Calculated properties

Formula, System, Method, Remark, Energy above the wurtzite phase [meV per formula unit]
zb-ZnO supercell with Li substituted at 8.33% of the cation positions and 4.17% of the O positions emptied to compensate, "unstressed, disorder represented by a single Zn44Li4O46 quasirandom cell", r2SCAN, not checked against measurements, 18.2
rs-GaN with 12.5 cation% Li and 25 cation% Si, "unstressed, disorder represented by a single Ga30Si12Li6N48 quasirandom cell", PBEsol, the same calculation in r2SCAN+rVV10 missed its lab check, 605.7
zinc blende ZnO with S on 8.33% of the anion sites, "stress-free, Zn48O44S4 cell", PBEsol, not checked against measurements, 15.7
"ZnO:Zr with compensating cation vacancies, layered hexagonal with the layers fixed flat, cation-site fractions 4.17% Zr and 4.17% vacant", "unstressed, disorder represented by a single Zn44Zr2O48 quasirandom cell", r2SCAN+rVV10, not checked against measurements, 73.6
"zb-GaN:Zn,W with Zn on 12.5% and W on 4.17% of cation sites", "unstressed, disorder represented by a single Ga40Zn6W2N48 quasirandom cell", r2SCAN+rVV10, not checked against measurements, 4.4
rock salt GaN with Be on 12.5% of the cation sites and Si on 12.5% of the cation sites, "stress-free, one quasi-random Ga36Be6Si6N48 cell", LDA, the same calculation in r2SCAN+rVV10 missed its lab check, 834.6
zinc blende ZnS doped with 8.33% Mg on the cation sites, "unstressed, disorder represented by a single Zn44Mg4S48 quasirandom cell", PBEsol, not checked against measurements, -4.0
rs-GaN with 16.7 cation% Be and 16.7 cation% Si, "unstressed, disorder represented by a single Ga32Be8Si8N48 quasirandom cell", PBEsol, the same calculation in r2SCAN+rVV10 missed its lab check, 811.2
rs-AlN doped with 18.8 cat.% Mg and compensated by V_N on 6.25% of the N sites, "unstressed, disorder represented by a single Al39Mg9N45 quasirandom cell", LDA, the same calculation in r2SCAN+rVV10 missed its lab check, 55.5
zinc blende AlN with Ca on 8.33% of the cation sites and Sn on 8.33% of the cation sites, "stress-free, one quasi-random Al40Ca4Sn4N48 cell", r2SCAN+rVV10, not checked against measurements, 36.9
"Na/Sc co-substituted ZnO in the layered hexagonal phase, kept flat, with cation-site fractions of 8.33% and 8.33%, respectively", "unstressed, disorder represented by a single Zn40Na4Sc4O48 quasirandom cell", HSE06 on r2SCAN+rVV10 geometries, not checked against measurements, 70.8
"ZnO:La with compensating cation vacancies, layered hexagonal with the layers fixed flat, cation-site fractions 8.33% La and 4.17% vacant", "unstressed, disorder represented by a single Zn42La4O48 quasirandom cell", r2SCAN+rVV10, not checked against measurements, 116.8
rs-AlN with 12.5 cation% Mg and 12.5 cation% Zr, "unstressed, disorder represented by a single Al36Mg6Zr6N48 quasirandom cell", PBEsol, the same calculation in r2SCAN+rVV10 missed its lab check, 75.9
zinc blende GaN with Sr on 8.33% of the cation sites and Ge on 8.33% of the cation sites, "stress-free, one quasi-random Ga40Sr4Ge4N48 cell", r2SCAN+rVV10, not checked against measurements, 2.9
"Zn/Sn co-substituted GaN in the layered hexagonal phase, kept flat, with cation-site fractions of 16.7% and 16.7%, respectively", "unstressed, disorder represented by a single Ga32Zn8Sn8N48 quasirandom cell", r2SCAN, not checked against measurements, 394.0
rock salt AlN with Ga on 4.17% of the cation sites and Lu on 4.17% of the cation sites, "stress-free, one quasi-random Al44Ga2Lu2N48 cell", HSE06 on r2SCAN+rVV10 geometries, the same calculation in r2SCAN+rVV10 missed its lab check, 335.2
"zb-AlN:Sr,Zr with Sr on 8.33% and Zr on 8.33% of cation sites", "unstressed, disorder represented by a single Al40Sr4Zr4N48 quasirandom cell", r2SCAN, not checked against measurements, 51.5
"Be/Zr co-substituted GaN in the layered hexagonal phase, kept flat, with cation-site fractions of 4.17% and 4.17%, respectively", "unstressed, disorder represented by a single Ga44Be2Zr2N48 quasirandom cell", PBEsol, not checked against measurements, 407.3
rock salt AlN with B on 8.33% of the cation sites and Y on 8.33% of the cation sites, "stress-free, one quasi-random Al40B4Y4N48 cell", r2SCAN, the same calculation in r2SCAN+rVV10 missed its lab check, 368.8
"Mg-substituted ZnS in the layered hexagonal phase, kept flat, with Mg at 41.7% cation-site occupancy", "unstressed, disorder represented by a single Zn28Mg20S48 quasirandom cell", HSE06 on r2SCAN+rVV10 geometries, not checked against measurements, 228.7
"(Zn, O)-codoped zb-Al0.67Sc0.33N (Zn on 4.17% of cation sites, O on 4.17% of anion sites)", "unstressed, disorder represented by a single Al30Sc16Zn2N46O2 quasirandom cell", HSE06 on r2SCAN+rVV10 geometries, not checked against measurements, 108.4
zinc blende AlN with In on 8.33% of the cation sites and Gd on 8.33% of the cation sites, "stress-free, one quasi-random Al40In4Gd4N48 cell", HSE06 on r2SCAN+rVV10 geometries, not checked against measurements, 54.0
"zb-ZnO:Li,Y with Li on 4.17% and Y on 4.17% of cation sites", "unstressed, disorder represented by a single Zn44Li2Y2O48 quasirandom cell", LDA, not checked against measurements, 25.5
"Zn/Si co-substituted Al0.67Sc0.33N in the layered hexagonal phase, kept flat, with cation-site fractions of 4.17% and 4.17%, respectively", "unstressed, disorder represented by a single Al28Sc16Si2Zn2N48 quasirandom cell", HSE06 on r2SCAN+rVV10 geometries, not checked against measurements, 83.4
zinc blende ZnO with Ca on 16.7% of the cation sites, "stress-free, one quasi-random Zn40Ca8O48 cell", PBEsol, not checked against measurements, 28.5
"zb-GaN:Mg,Sn with Mg on 25% and Sn on 25% of cation sites", "unstressed, disorder represented by a single Ga24Mg12Sn12N48 quasirandom cell", r2SCAN, not checked against measurements, 19.2
rs-GaN with 16.7 cation% Be and 16.7 cation% Ti, "unstressed, disorder represented by a single Ga32Be8Ti8N48 quasirandom cell", LDA, the same calculation in r2SCAN+rVV10 missed its lab check, 585.8
rock salt Al0.67Sc0.33N with Ca on 8.33% of the cation sites and Si on 8.33% of the cation sites, "stress-free, one quasi-random Al24Sc16Si4Ca4N48 cell", r2SCAN+rVV10, this method missed its lab check, 174.0
"ZnO:Al with compensating cation vacancies, layered hexagonal with the layers fixed flat, cation-site fractions 8.33% Al and 4.17% vacant", "unstressed, disorder represented by a single Zn42Al4O48 quasirandom cell", HSE06 on r2SCAN+rVV10 geometries, not checked against measurements, 103.7
rs-GaN with 4.17 cation% Li and 4.17 cation% Ta, "unstressed, disorder represented by a single Ga44Li2Ta2N48 quasirandom cell", LDA, the same calculation in r2SCAN+rVV10 missed its lab check, 717.9
zinc blende AlN with Ga on 12.5% of the cation sites and Gd on 12.5% of the cation sites, "stress-free, one quasi-random Al36Ga6Gd6N48 cell", HSE06 on r2SCAN+rVV10 geometries, not checked against measurements, 45.8